- Y$_{2}$PtSi$_{3}$ in Fmmm: r2SCAN meta-GGA enthalpy of formation -1.09 eV atom⁻¹
- Ba$_{2}$Fe$_{5}$O$_{10}$ in R$\bar{3}$m: r2SCAN meta-GGA enthalpy of formation -1.95 eV atom⁻¹
- Ca$_{4}$Au$_{3}$In in Im$\bar{3}$m: r2SCAN meta-GGA enthalpy of formation -0.71 eV atom⁻¹
- LiCoMoCl$_{6}$ in P321: r2SCAN+U+rVV10 enthalpy of formation -1.35 eV atom⁻¹
- LiMg$_{4}$B$_{3}$N$_{6}$ in Im$\bar{3}$m: r2SCAN meta-GGA enthalpy of formation -0.91 eV atom⁻¹
- Os13Be5Ga2 in P-6m2, no spin: r2SCAN meta-GGA enthalpy of formation 0.07 eV atom⁻¹
- Rb$_{2}$MnSe$_{4}$ in I$\bar{4}$2d: r2SCAN meta-GGA enthalpy of formation -0.93 eV atom⁻¹
- Mg$_{3}$Fe$_{2}$O$_{4}$(OH)$_{4}$ in P$\bar{3}$m1: r2SCAN+rVV10 enthalpy of formation -1.95 eV atom⁻¹